Computed values

- wurtzite ZnS: DFT (r2SCAN) magnetization M 0.00 μB/atom
- MgGaO(BO$_{3}$) in #62: r²SCAN+rVV10 magnetization M 0.00 μB/atom
- NbZnAl$_{2}$ in #123: r²SCAN+rVV10 magnetization M 0.00 μB/atom
- KAu$_{6}$In$_{4}$ in #174: r²SCAN+rVV10 magnetization M 0.00 μB/atom
- TaCuGa$_{2}$ in #139: DFT (r2SCAN) magnetization M 0.00 μB/atom
- RbMgPO$_{4}$ in #62: DFT (r2SCAN) magnetization M 0.00 μB/atom
- NaCdSbS$_{3}$ in #15: r²SCAN+rVV10 magnetization M 0.00 μB/atom
- Fe2CoAl4 in C2/m: DFT (r2SCAN) magnetization M 0.00 μB/atom